First-principles data

C14H16N2S6 (P-1, No. 2), at a pressure of 4 GPa by r²SCAN+D3(BJ) -> average electron effective mass 1.36 m_e
low cristobalite (silicon(IV) oxide) by sX-LDA -> average electron effective mass 0.54 m_e; vs observed: SiO2 (amorphous): electron mass = 0.5 m_e (film, tunnelling effective mass, thermally grown thin oxide, Fowler-Nordheim tunnelling)
Al4SnSiS2 (I-4) by r²SCAN -> average electron effective mass 0.35 m_e
C14H12N2O4 (P-1, No. 2) by HSE06+D3(BJ) (remark: doubtful) -> average electron effective mass 2.61 m_e
HgMg2S3 (P3m1, No. 156) by HLE17 -> average electron effective mass 0.27 m_e
beta-divanadium pentoxide by rev-vdW-DF2 (remark: doubtful) -> average electron effective mass 1.03 m_e
BAl6P2As5 (Imm2, No. 44) by r²SCAN -> average electron effective mass 0.35 m_e
C2H12Ga2N2 (P21/c) by rVV10 -> average electron effective mass 1.00 m_e
CsBrF2 (P63/mmc, No. 194) by BEEF-vdW -> average electron effective mass 1.25 m_e
TiSeO (P31, No. 144), keeping the GeSeO lattice by TASK -> average electron effective mass 2.43 m_e
Hg2Mg3S4Se (R3m), +4.5% shear strain between [11-20] and [0001] by PBEsol -> average electron effective mass 0.10 m_e
Pb2Zn3STe4 (R3m, No. 160), keeping the Cd2Zn3STe4 lattice by PBEsol (remark: doubtful) -> average electron effective mass 0.35 m_e
Al6Se5S (P3m1, No. 156), (0001)-plane biaxial strain: +3%, cell clamped out of plane by PBEsol+D3 -> average electron effective mass 0.52 m_e
Pb4Zn2S3Te3 (P3m1), at 3 GPa by PBEsol -> average electron effective mass 0.63 m_e
Pb2TiSnO6 (Fm-3m) by mBJ -> average electron effective mass 0.39 m_e
ordered Hf0.75Zr0.25O2 (I-42m, No. 121), under biaxial strain of -1% in the (001) plane by PBEsol -> average electron effective mass 0.91 m_e
InSO3H (P-1, No. 2) by r²SCAN -> average electron effective mass 0.77 m_e
Ba2PbTe3 (P-3m1) by r²SCAN -> average electron effective mass 0.30 m_e
InGa4AlP6 (Pmm2, No. 25), uniaxial strain ∥ [001]: +1% by r²SCAN (remark: doubtful) -> average electron effective mass 0.43 m_e
Cs2Ca2H2Cl3F (Cmcm, No. 63) by PBEsol -> average electron effective mass 0.57 m_e
As2SO2 (C2, No. 5), under biaxial strain of +3% in the (001) plane by rev-vdW-DF2 -> average electron effective mass 0.81 m_e
KBaP (F-43m, No. 216), under biaxial strain of +1.2% in the (110) plane by rSCAN -> average electron effective mass 0.26 m_e
CS2 (Cmce) by r²SCAN+D3(BJ) (remark: doubtful) -> average electron effective mass 1.52 m_e
C2H12B2N2 (P21/c, No. 14) by LDA (remark: doubtful) -> average electron effective mass 1.55 m_e
Ba2Zn2PAsO (Cm, No. 8) by PBEsol -> average electron effective mass 0.29 m_e
Mg3SnSSe3 (Cm, No. 8) by PBEsol -> average electron effective mass 0.32 m_e
cadmium aluminum oxide (Imma, No. 74), under biaxial strain of +1.5% in the (001) plane by r²SCAN+SOC -> average electron effective mass 0.31 m_e
CsIrS2 (P63/mmc, No. 194) by SCAN -> average electron effective mass 0.40 m_e
ordered AgSr0.5Ca0.5MgSiN3 (C2, No. 5) by HSE06 -> average electron effective mass 0.37 m_e
wolframite indium orthotantalate by PBEsol -> average electron effective mass 1.02 m_e
ordered LaIn0.5Ga0.5CO (P3m1, No. 156) by PBEsol -> average electron effective mass 0.26 m_e
ordered Zr3Mo0.5W0.5N6 (Cm, No. 8) by r²SCAN -> average electron effective mass 0.95 m_e